DFT results

Compound & System & Theory & Remark & Result \\
\hline
aminated m-HfO2(001) with 3.8 bridging NH2/nm² and 3.8 bridging OH/nm² & reaction NH2* + aniline → NHPh* + NH3, 1.06 nm² of surface per supercell & r2SCAN+rVV10 & the slab has a lower form & d_Hf-N (new bond, product state) 2.29 angstrom \\
3-atom Rh cluster on bare W-terminated WC(0001) & lowest total energy among the structures sampled, no cluster-surface reaction & RPBE & the same calculation in r2SCAN+rVV10 missed its lab check & per-atom dissociation energy of the supported cluster into isolated adatoms 0.15 eV; dissociation energy for loss of one atom as an isolated adatom 0.41 eV; per-atom energy with the bulk metal as zero -0.49 eV; Eb = (E_slab + n E_atom − E_cluster/slab)/n 5.48 eV \\
OH-terminated amorphous SiO2 (4.1 OH nm⁻²) & C atom (in C12H33HfN4; bonded to 3 H and C; C-C 1.52 Å) of reacted Hf(NEtMe)4 (turned into C12H33HfN4 (with H from the slab, on O)), adsorbed at an areal density of 0.69/nm² & PBEsol ΔSCF on r2SCAN+rVV10 geometries & not checked against measurements; one small patch, and a learned potential made the glass; the surface is metastable, as it has a lower form; other products may be lower & C 1s BE shift referenced to C attached to 3 H and one C in TEMAHf vapor 0.02 eV \\
(2×2)-O/Ru(0001) (0.25 ML, hcp hollow) & Ru atom (in C8H10O2Ru; bonded to 6 C, and to 2 Ru of the surface) of the adsorbed product of the step Ru(dmbd)(CO)3 → Ru(dmbd)(CO)2* + CO* (dmbd = 2,3-dimethylbutadiene), adsorbed at an areal density of 0.99/nm² & RPBE ΔSCF on r2SCAN+rVV10 geometries & its lab check passed, but had no case like this; the product may have lower forms; less sure for a transition metal in a compound & Ru 3d5/2 core-electron binding energy (CEBE) from EF on a scale anchored to one measured line 280.06 eV; ΔEB(Ru 3d5/2) relative to the substrate line 0.06 eV \\